Calculated properties

Calculations on monoclinic V$_{2}$SnO$_{6}$ [C2/c] (using the SnNb$_{2}$O$_{6}$ cell parameters) with PBEsol yield a median energy of optical transitions of 3.323 eV. Calculations on orthorhombic InCd$_{2}$NaS$_{4}$ [Fmm2] with PBEsol yield a median energy of optical transitions of 5.482 eV. Calculations on InB3N2P2 [Pmm2] (+3% biaxial strain in the (010) plane) with mBJ yield a median energy of optical transitions of 2.665 eV. Calculations on rhombohedral MgB$_{2}$GeO$_{6}$ [R$\bar{3}$] (under 8 GPa pressure) with TM yield a median energy of optical transitions of 12.12 eV.